Computed values

[RS-DDH] Cs₂CdZnF₆ (P4/mmm, #123), P4/mmm order with 67% unlike pairs: theoretical band gap = 7.4 eV
[AM05] Pt₂Pb₃ (P-3m1, #164), on the lattice of Pt2In3: theoretical band gap = 0.0 eV
[DFT (r2SCAN)] CdAl₄As₂P₂S (Pm, #6): theoretical band gap = 1.8 eV
[PBEsol+U+SOC] ScCu₂GeP (I4mm, #107): theoretical band gap = 0.0 eV
[hybrid DFT (HSE06)] Ga₂SiSe (I-42d, #122), +4.5% shear strain between [100] and [001]: theoretical band gap = 1.5 eV
[DFT (r2SCAN)] CdCN₂ (I-42d, #122): theoretical band gap = 2.9 eV
[DFT (r2SCAN)] AuAgZn₂In₂ (P3m1, #156): theoretical band gap = 0.0 eV
[MGGAC] AgTaI₆ (C2/m, #12), on the lattice of NaTaI6: theoretical band gap = 0.7 eV
[WC] CsYS₂ (R-3m, #166): theoretical band gap = 2.0 eV
[hybrid DFT (HSE06)] Mn₂Hg₃Se₂Te₃ (C2/m, #12): theoretical band gap = 0.0 eV
[hybrid DFT (HSE06)] Hf₄Si₂CO (P-3m1, #164): theoretical band gap = 0.0 eV
[DFT (r2SCAN)] Cs₂SnO₂ (P-1, #2), on the lattice of Cs2PbO2: theoretical band gap = 1.8 eV
[PBE0] TlCrO₂Cl₂ (Pmm2, #25), spins alternating (010) planes: theoretical band gap = 3.6 eV
[HSE12] Li2NiBr5 (Cm), +0.8% biaxial strain in the (010) plane: theoretical band gap = 1.1 eV
[HSE06+D3(BJ)] HfSnS₂Te₂ (P-3m1, #164), +2% biaxial strain in the (0001) plane, other dimensions held: theoretical band gap = 0.0 eV
[evGW@r2SCAN] Li₂HPSe₄ (P1, #1): theoretical band gap = 3.8 eV